{"formula": "A-lanthanum(III) oxide", "case": "Al atom occupying a La lattice site (Al_La), charge +1, spin 1/2, about Cs symmetry, nucleus: La with 7 O at 2.35 to 2.74 Å, 2.74 Å from the atom with the most spin, mean of 2 alike", "xc": "HSE06 hybrid DFT", "remark": "the isotropic part lacks core polarization", "A_iso(¹³⁹La) [MHz]": -15.0, "¹³⁹La dipolar hyperfine term A_dip (A∥ = A_iso + 2A_dip) [MHz]": -0.98}